Calculated properties

rhombohedral LuHf<sub>2</sub>TiRu<sub>2</sub>Ir<sub>2</sub> (R-3m, #166) was studied in DFT (r2SCAN), where its energy of formation equals -0.86 eV per atom.
Within DFT (r2SCAN), rhombohedral HfTi<sub>4</sub>N<sub>5</sub> (R-3m, #166) is found to have an energy of formation of -1.91 eV per atom.
cubic tricopper arsenide (Pm-3m, #221) was studied in DFT (r2SCAN), where its energy of formation equals 0.04 eV per atom. Experiment gives Cu3As (phase not stated) a formation enthalpy of -2.8 kcal/mol (298 K).
Nb2Mo3O14 (Pmn21) was studied in DFT (r2SCAN), where its energy of formation equals -2.36 eV per atom.
Within DFT (r2SCAN), hexagonal Hf<sub>3</sub>Pb<sub>2</sub>N<sub>2</sub> (P6<sub>3</sub>/mmc, #194) is found to have an energy of formation of -1.02 eV per atom.
Ba2ScZrSn2 (P-4m2) was studied in r2SCAN+rVV10, where its energy of formation equals -0.62 eV per atom.
Within hybrid DFT (HSE06), BaY2O4 (Pnma) is found to have an energy of formation of -3.41 eV per atom.
Within DFT (r2SCAN), orthorhombic Zr<sub>4</sub>AlC<sub>2</sub> (Cmcm, #63) is found to have an energy of formation of -0.73 eV per atom.
Within r2SCAN+rVV10, CsC7Bi3 (Pc) is found to have an energy of formation of -0.06 eV per atom.
Within DFT (r2SCAN), GaTaN2 (R3m) is found to have an energy of formation of -0.68 eV per atom.
orthorhombic La<sub>4</sub>Ni<sub>3</sub>Au (Pmm2, #25) was studied in DFT (r2SCAN), where its energy of formation equals -0.40 eV per atom.
Tl2CeO3 (C2/m) was studied in DFT (r2SCAN), where its energy of formation equals -2.05 eV per atom.